Relaxed structures from a DFT study of Ta(NtBu)(NEt2)3 adsorbed on a free monolayer of WS2

They can include metastable forms and reference structures, such as a clean host or a free molecule. Learned potentials proposed many of the starting structures, and made any amorphous part.

A slab (C16H39N4S32TaW16), relaxed in r2SCAN+rVV10 with the first atom held:
108
Lattice="12.6823 0 0 -6.3411 10.9832 0 0 0 27" pbc="T T F"
S 1.585 0.915 5
S 4.758 0.915 5.005
S 7.926 0.915 5.004
S 11.096 0.915 5
S 0.001 3.661 4.999
S 3.173 3.66 5.003
S 6.342 3.66 5.007
S 9.51 3.661 5.002
S -1.587 6.407 4.995
S 1.589 6.405 4.998
S 4.757 6.404 5.002
S 7.925 6.405 5.001
S -3.17 9.156 5.002
S 0 9.155 5
S 3.17 9.153 5.001
S 6.342 9.152 5.001
W -0.001 1.831 6.56
W 3.17 1.83 6.564
W 6.343 1.83 6.569
W 9.513 1.831 6.564
W -1.585 4.576 6.56
W 1.586 4.575 6.563
W 4.756 4.575 6.568
W 7.927 4.577 6.567
W -3.172 7.323 6.559
W 0.002 7.321 6.556
W 3.172 7.321 6.562
W 6.341 7.321 6.563
W -4.756 10.067 6.565
W -1.585 10.066 6.567
W 1.585 10.067 6.566
W 4.756 10.068 6.563
S 1.582 0.917 8.121
S 4.755 0.915 8.128
S 7.932 0.915 8.128
S 11.098 0.915 8.127
S 0 3.66 8.124
S 3.169 3.659 8.13
S 6.343 3.662 8.132
S 9.515 3.663 8.13
S -1.585 6.409 8.111
S 1.586 6.407 8.123
S 4.756 6.408 8.128
S 7.927 6.409 8.127
S -3.169 9.15 8.131
S 0 9.144 8.127
S 3.172 9.151 8.125
S 6.338 9.15 8.125
H 0.527 10.619 10.444
H -2.795 6.546 10.538
H -4.754 10.028 10.462
H 3.124 1.081 10.691
H -0.023 6.692 10.694
H -0.942 5.185 10.771
H 5.277 0.145 10.974
H 6.807 2.053 11.004
H 2.479 9.798 11.113
H 0.281 0.024 11.16
H 1.742 8.197 11.22
C -0.286 5.85 11.337
C -0.043 10.964 11.32
C -5.233 10.331 11.395
H 1.834 2.012 11.469
H 8.047 5.159 11.453
H -3.916 7.512 11.482
C 2.653 1.309 11.649
H 0.625 5.295 11.574
C -3.161 6.728 11.56
C 6.889 1.303 11.797
C 2.187 9.006 11.805
H 7.044 9.437 11.876
H 7.947 1.215 12.053
H 9.593 4.611 12.093
C 8.888 5.446 12.089
C 2.139 0.022 12.309
H 3.395 1.793 12.288
H 3.097 8.632 12.278
N -0.094 9.915 12.329
N -2.087 7.252 12.392
N -3.105 10.105 12.511
C -0.959 6.348 12.609
H 6.354 1.673 12.674
C 1.208 9.518 12.858
H 8.519 5.586 13.108
Ta -1.757 9.085 13.074
H -1.268 5.491 13.225
H -0.209 6.879 13.216
H 1.671 10.355 13.403
H 0.619 1.013 13.516
H 1.048 8.74 13.614
C 1.485 0.36 13.655
H -5.184 10.427 14.15
H 2.199 0.866 14.308
H 4.632 0.703 14.392
H 6.189 0.339 15.145
N -1.658 9.022 15.086
H -1.516 6.938 15.162
C 5.122 0.462 15.34
H -3.939 7.49 15.391
C -1.837 7.763 15.804
H 4.985 1.312 16.011
C -1.807 10.185 15.953
H -2.863 10.365 16.201
C -3.271 7.5 16.255
H -1.169 7.754 16.679
H -3.345 6.535 16.761
H -3.621 8.267 16.947
H -1.296 9.978 16.905

A slab (C16H39N4S32TaW16), relaxed in r2SCAN+rVV10 with the first atom held:
108
Lattice="12.6823 0 0 -6.3411 10.9832 0 0 0 27" pbc="T T F"
S 1.585 0.915 5
S 4.753 0.915 5
S 7.924 0.916 4.992
S 11.098 0.915 4.995
S -0.001 3.659 4.999
S 3.168 3.658 5
S 6.34 3.662 4.997
S 9.511 3.663 4.995
S -1.587 6.406 4.995
S 1.584 6.404 4.996
S 4.752 6.404 4.994
S 7.925 6.405 4.994
S -3.171 9.153 4.997
S -0.003 9.153 4.996
S 3.169 9.151 4.994
S 6.34 9.153 4.994
W -0.002 1.828 6.563
W 3.17 1.829 6.564
W 6.34 1.832 6.558
W 9.512 1.832 6.554
W -1.587 4.576 6.56
W 1.584 4.576 6.561
W 4.754 4.576 6.56
W 7.926 4.576 6.56
W -3.173 7.322 6.557
W -0.001 7.322 6.556
W 3.169 7.321 6.558
W 6.338 7.321 6.554
W -4.757 10.066 6.559
W -1.586 10.068 6.562
W 1.584 10.067 6.555
W 4.754 10.067 6.557
S 1.584 0.911 8.124
S 4.758 0.915 8.127
S 7.928 0.916 8.109
S 11.09 0.913 8.122
S -0.001 3.661 8.122
S 3.17 3.662 8.125
S 6.34 3.662 8.123
S 9.511 3.658 8.125
S -1.586 6.411 8.114
S 1.583 6.407 8.123
S 4.755 6.408 8.121
S 7.92 6.409 8.118
S 6.338 9.149 8.117
S -3.173 9.15 8.124
S 0.001 9.151 8.122
S 3.169 9.151 8.12
H -0.023 1.389 10.4
H 7.434 2.089 10.536
H -3.204 5.573 10.469
H -0.661 5.261 10.675
H 2.539 10.716 10.736
H 0.778 10.802 10.848
H 2.089 2.518 11.043
H -0.304 2.993 11.045
H 4.799 10.087 11.048
H 6.557 10.235 10.975
H -2.995 7.191 11.167
C 0.019 1.99 11.321
H 7.781 3.569 11.411
C -3.168 6.137 11.402
C 1.688 10.566 11.403
C 7.444 2.539 11.54
H 5.365 3.104 11.455
H -0.499 6.841 11.459
C -0.694 5.779 11.636
C 5.714 10.063 11.647
H 1.645 9.509 11.678
C 1.465 2.039 11.803
H 8.543 6.042 11.893
H 1.876 1.043 11.982
C 6.027 2.522 12.101
H 5.829 9.061 12.066
H 5.619 1.51 12.156
N 11.743 1.483 12.295
H 0.101 5.377 12.268
C -2.061 5.573 12.301
N 8.426 1.869 12.38
N -2.288 4.17 12.484
C 8.169 0.455 12.644
H 1.549 2.616 12.727
C 12.008 0.124 12.758
Ta 10.187 2.493 13.049
H 6 2.955 13.104
H 0.269 0.09 13.323
H 9 0.067 13.254
H 7.276 0.341 13.277
H -1.971 7.37 13.532
H 4.89 10.832 13.482
C -2.09 6.29 13.658
H -3.041 6.099 14.158
H -0.182 3.707 14.332
H -1.286 5.924 14.299
H 0.254 2.155 15.057
N 10.195 2.385 15.063
H 8.397 1.323 15.172
C -0.141 3.15 15.273
H 7.799 3.743 15.312
C 8.988 2.004 15.791
C -1.515 3.06 15.914
H 0.554 3.667 15.936
C 8.105 3.182 16.198
H -1.854 4.072 16.179
H 9.277 1.435 16.687
H 7.208 2.831 16.713
H -1.435 2.503 16.86
H 8.63 3.864 16.868

A slab (C16H39N4S32TaW16), relaxed in r2SCAN+rVV10 with the first atom held:
108
Lattice="12.6823 0 0 -6.3411 10.9832 0 0 0 27" pbc="T T F"
S 1.585 0.915 5
S 4.756 0.916 4.996
S 7.928 0.913 4.999
S 11.098 0.912 5
S -0.001 3.659 4.992
S 3.175 3.658 4.994
S 6.342 3.661 4.996
S 9.513 3.658 4.995
S -1.586 6.408 4.995
S 1.588 6.409 4.991
S 4.759 6.405 4.998
S 7.928 6.409 4.997
S -3.172 9.153 4.998
S 0.002 9.154 4.996
S 3.173 9.152 5.001
S 6.341 9.153 5.001
W 1.587 4.575 6.549
W -0.001 1.832 6.561
W 3.172 1.831 6.561
W 6.343 1.831 6.559
W 9.513 1.829 6.56
W -1.583 4.576 6.556
W 4.757 4.575 6.56
W 7.929 4.577 6.556
W -3.17 7.323 6.56
W 0.001 7.322 6.556
W 3.173 7.32 6.559
W 6.343 7.321 6.562
W -4.755 10.067 6.563
W -1.585 10.067 6.557
W 1.586 10.066 6.562
W 4.757 10.066 6.564
S 1.583 0.916 8.122
S 4.76 0.912 8.118
S 7.927 0.915 8.125
S 11.097 0.915 8.124
S 0.004 3.669 8.118
S 3.166 3.663 8.122
S 6.348 3.663 8.119
S 9.514 3.66 8.119
S -1.584 6.405 8.121
S 1.586 6.399 8.11
S 4.759 6.404 8.123
S 7.929 6.405 8.123
S 3.171 9.148 8.128
S -3.168 9.153 8.125
S -0.002 9.151 8.121
S 6.343 9.151 8.127
H 4.689 2.959 10.431
H 2.92 6.654 10.508
H 3.027 1.013 10.624
H -0.991 2.505 10.598
H 0.179 6.874 10.608
H 0.712 2.119 10.772
H 1.312 8.208 10.843
H -2.343 4.147 10.919
H 11.95 0.142 11.193
H 5.924 1.924 11.173
C -0.218 2.236 11.333
H 3.905 5.468 11.346
C 0.55 7.599 11.335
H 4.271 0.022 11.409
C 5.121 2.639 11.38
H -1.471 5.576 11.47
C 3.259 6.333 11.504
H 4.921 7.706 11.517
C 3.478 0.756 11.584
H -0.272 8.262 11.614
C -2.066 4.724 11.803
H 5.552 3.515 11.87
C 12.094 0.899 11.969
C 4.055 7.467 12.139
H 2.709 0.296 12.209
H 3.462 8.379 12.238
C 4.031 2.017 12.259
N -0.036 3.328 12.281
H 9.694 5.101 12.251
N 2.124 5.882 12.298
N 2.97 2.969 12.422
H 11.167 0.963 12.544
H 0.203 0.558 12.637
C 1.107 6.897 12.566
C -1.287 3.876 12.804
Ta 1.687 4.069 12.984
H 0.275 6.413 13.101
H 4.411 7.182 13.132
H 10.753 3.063 13.171
H 1.497 7.653 13.264
H 5.467 0.963 13.514
C 4.626 1.653 13.626
H -1.057 4.482 13.69
H 4.977 2.555 14.132
H 3.871 1.178 14.257
H 1.534 1.479 14.346
N 1.63 4.151 14.999
H -0.005 1.945 15.075
H 1.639 6.241 15.051
C 1.051 1.762 15.285
H 4.019 5.508 15.276
C 1.904 5.402 15.7
C 1.708 2.994 15.882
H 1.13 0.916 15.97
H 2.753 2.756 16.134
C 3.355 5.568 16.142
H 1.244 5.47 16.578
H 3.503 6.537 16.625
H 1.211 3.244 16.831
H 3.651 4.793 16.851

A slab (C16H39N4S32TaW16), relaxed in r2SCAN+rVV10 with the first atom held:
108
Lattice="12.6823 0 0 -6.3411 10.9832 0 0 0 27" pbc="T T F"
S 1.585 0.915 5
S 4.754 0.912 5.003
S 7.923 0.91 5.002
S 11.094 0.912 5
S 0 3.657 5
S 3.169 3.657 5.002
S 6.339 3.656 5
S 9.509 3.657 4.999
S -1.588 6.404 5.001
S 1.58 6.403 5.001
S 4.753 6.403 4.999
S 7.924 6.404 5
S -3.172 9.149 5
S -0.003 9.148 5.004
S 3.166 9.149 4.999
S 6.338 9.148 4.998
W -0.002 1.827 6.563
W 3.169 1.828 6.566
W 6.339 1.826 6.565
W 9.509 1.827 6.563
W -1.587 4.572 6.561
W 1.585 4.573 6.563
W 4.754 4.572 6.563
W 7.923 4.574 6.561
W -3.174 7.318 6.564
W -0.003 7.317 6.567
W 3.166 7.319 6.56
W 6.339 7.319 6.562
W -4.759 10.066 6.559
W -1.588 10.064 6.564
W 1.582 10.063 6.565
W 4.753 10.062 6.56
S 1.582 0.911 8.126
S 4.754 0.911 8.129
S 7.925 0.91 8.127
S 11.095 0.907 8.121
S 0 3.658 8.124
S 3.17 3.659 8.129
S 6.342 3.657 8.125
S 9.508 3.661 8.12
S -1.589 6.399 8.127
S 1.584 6.403 8.129
S 4.75 6.405 8.117
S 7.923 6.402 8.129
S -0.004 9.149 8.13
S 3.169 9.148 8.127
S -3.177 9.152 8.12
S 6.34 9.151 8.124
H 8.538 2.597 10.532
H 6.088 7.36 10.532
H -2.52 7.679 10.474
H 5.357 4.889 10.579
H 10.765 2.109 10.708
H -1.612 3.849 10.698
H -4.191 7.583 10.997
H -0.403 7.538 11.12
H -3.432 9.904 11.119
H -0.499 5.78 11.244
C -1.546 2.944 11.305
H 3.813 5.401 11.29
H 4.545 7.83 11.267
C -3.177 7.774 11.352
H 7.319 0.651 11.49
H -0.495 2.75 11.529
H 7.145 3.098 11.475
C 4.841 5.101 11.517
C 5.567 7.505 11.48
C 8.134 2.645 11.555
C -0.392 6.701 11.822
C -3.087 9.202 11.882
H 6.08 8.298 12.031
H 8.971 0.702 12.097
C 8.014 1.228 12.105
H 4.814 4.181 12.106
H -2.064 9.482 12.144
C 5.582 6.201 12.288
N -2.856 6.742 12.33
H 0.587 6.692 12.307
N 8.945 3.533 12.376
N 6.941 5.796 12.491
C 10.329 3.114 12.584
H -3.712 9.325 12.769
C -1.499 6.823 12.866
H 7.638 1.242 13.13
Ta 8.574 5.356 13.056
H 10.364 2.188 13.175
H -1.859 3.871 13.213
H -1.365 7.761 13.424
H 3.842 6.704 13.501
H -1.378 6.029 13.613
C 4.89 6.423 13.64
H 4.931 5.508 14.234
H 5.39 7.217 14.197
H 7.7 7.789 14.38
H 9.518 3.4 15.136
N 8.67 5.309 15.069
H -3.407 7.984 15.154
H 7.044 3.092 15.318
C -4.453 7.728 15.335
C 8.921 4.056 15.775
C 8.11 6.338 15.937
H -4.886 8.475 16.003
C 7.657 3.311 16.195
H 7.053 6.136 16.166
H 7.91 2.367 16.684
H 9.535 4.266 16.665
H 7.058 3.898 16.892
H 8.646 6.314 16.897

The free adsorbate (C16H39N4Ta), relaxed in r2SCAN+rVV10:
60
C16H39N4Ta
Ta 0.072 -0.092 0.094
C -3.137 1.273 -1.938
C -2.307 1.872 -0.795
C -1.713 3.214 -1.244
C -3.203 2.088 0.431
N -1.246 0.969 -0.455
H -2.499 1.071 -2.8
H -3.933 1.957 -2.242
H -3.592 0.332 -1.62
H -2.504 3.921 -1.504
H -1.074 3.072 -2.117
H -1.109 3.648 -0.445
H -2.627 2.527 1.248
H -3.607 1.133 0.772
H -4.036 2.756 0.195
C -2.01 -3.752 -0.55
C -1.508 -2.46 -1.186
N -0.299 -1.932 -0.565
C 0.862 -2.818 -0.611
C 1.318 -3.183 -2.02
H -2.153 -3.624 0.525
H -1.316 -4.581 -0.703
H -2.965 -4.04 -0.993
H -2.273 -1.688 -1.099
H -1.352 -2.624 -2.261
H 0.673 -3.732 -0.03
H 1.695 -2.317 -0.098
H 0.572 -3.786 -2.539
H 2.244 -3.761 -1.983
H 1.494 -2.277 -2.604
C 4.036 -0.451 -0.928
C 3.023 0.243 -0.022
N 1.774 0.611 -0.683
C 1.906 1.596 -1.749
C 2.343 2.976 -1.268
H 4.903 -0.775 -0.349
H 4.395 0.214 -1.714
H 3.591 -1.326 -1.407
H 3.491 1.123 0.442
H 2.781 -0.422 0.817
H 2.607 1.237 -2.515
H 0.934 1.677 -2.237
H 3.349 2.963 -0.844
H 2.347 3.684 -2.1
H 1.654 3.344 -0.505
C 0.259 2.348 2.487
C -0.2 0.993 2.999
N 0.181 -0.09 2.099
C 0.412 -1.356 2.785
C -0.85 -1.973 3.38
H -0.056 3.146 3.162
H -0.167 2.548 1.501
H 1.347 2.375 2.397
H -1.287 1.013 3.163
H 0.257 0.807 3.981
H 0.854 -2.071 2.082
H 1.159 -1.207 3.581
H -0.63 -2.934 3.852
H -1.29 -1.321 4.135
H -1.592 -2.133 2.594
